{"formula": "Cl6PdTl2(111) surface", "sg": "Fm-3m, #225", "case": "film 11.2 angstroms in thickness", "xc": "r²SCAN", "E_vac − E_VBM [eV]": 7.3}
{"formula": "MoN3Y(010) surface", "sg": "Ama2, #40", "case": "film 14.4 angstroms in thickness", "xc": "GGA-PBEsol", "E_vac − E_VBM [eV]": 4.8}
{"formula": "Cl5CsPb2(100) surface", "sg": "Immm, #71", "case": "film 4.3 angstroms in thickness", "xc": "HLE16", "E_vac − E_VBM [eV]": 7.9}
{"formula": "CuNb2O6", "sg": "P-1", "case": "(100) surface, 14.6 Å film", "xc": "GGA-PBEsol", "remark": "not the ground state", "E_vac − E_VBM [eV]": 5.7}
{"formula": "BaFMgP(100) surface", "sg": "P4/nmm, #129", "case": "film 8.6 angstroms in thickness", "xc": "GGA-PBEsol", "E_vac − E_VBM [eV]": 3.8}
{"formula": "LiMgCl2Br", "sg": "P21/m", "case": "(010) surface, 5.6 Å film", "xc": "WC", "E_vac − E_VBM [eV]": 7.0}
{"formula": "Al2As3B(100) surface", "sg": "I-4m2, #119", "case": "film 7.5 angstroms in thickness", "xc": "N12-SX", "E_vac − E_VBM [eV]": 5.1}
{"formula": "ScInN2", "sg": "P3m1", "case": "(11-20) surface, 8.9 Å film", "xc": "r2SCAN+D3(BJ)-ATM", "E_vac − E_VBM [eV]": 4.6}
{"formula": "HfPtSe3Te", "sg": "Cm", "case": "sheet, 2 layers", "xc": "HISS", "remark": "doubtful", "E_vac − E_VBM [eV]": 5.0}
{"formula": "Cd3Hg2S4Se(100) surface", "sg": "I-4m2, #119", "case": "film 8.3 angstroms in thickness", "xc": "HISS", "E_vac − E_VBM [eV]": 6.4}
{"formula": "Al2As2Sr(11-20) surface", "sg": "P6_3/mmc, #194", "case": "film 8.0 angstroms in thickness", "xc": "vdW-DF2", "E_vac − E_VBM [eV]": 3.8}
{"formula": "GeHfO8Sn2(100) surface", "sg": "Cmmm, #65", "case": "film 9.9 angstroms in thickness", "xc": "GGA-PBEsol", "E_vac − E_VBM [eV]": 7.0}
{"formula": "ClI2Rh", "case": "Se_{I} in a sheet, 1/16 substitution", "xc": "GGA-PBEsol", "E_vac − E_VBM [eV]": 5.6}
{"formula": "As2BaLi2(100) surface", "sg": "I4/mmm, #139", "case": "film 9.0 angstroms in thickness", "xc": "HSE03", "E_vac − E_VBM [eV]": 2.9}
{"formula": "As2Mg", "case": "(001) film, around 8 angstroms thick, outermost arsenic swapped out for antimony", "xc": "GGA-PBEsol", "E_vac − E_VBM [eV]": 4.4}
{"formula": "Br6Cs2Mn", "case": "(111) film, about 12 Å thick, orientation given in the ordered crystal's axes, with potassium in place of the outermost cesium", "xc": "LDA", "E_vac − E_VBM [eV]": 6.1}